Calculated properties

| Crystal | Space group | System | Theory | Remark | Isotropic component of the ¹⁸³W hyperfine interaction [MHz] |
|---|---|---|---|---|---|
| HfZrO₄ | Pc | (La_{Zr}–W_{Hf}) defect complex, polar orthorhombic phase, Hf and Zr in alternate (001) planes, charge -3, spin 1, about C1 symmetry, nucleus: W with 6 O at 2.07 to 2.29 Å and 1 Zr at 2.85 Å, part of the defect and with the most spin | PBEsol on HSE06 geometries | transition-metal guests' couplings missed their lab check; much of the isotropic part may be the PAW potential's error; the PAW potential made test molecules' isotropic parts too large; the orbital term is left out, and may be large; the isotropic part lacks core polarization | -82.6 |